With DFT-r2SCAN, we obtain for BaSrHfZrO6 (P4/nmm) (remark: doubtful: it includes the strain energy of another functional's geometry) an energy of mixing ΔE_mix (reference states: BaSrHf2O6 and BaSrZr2O6, both in space group P4/mmm) of -0.238 meV atom⁻¹.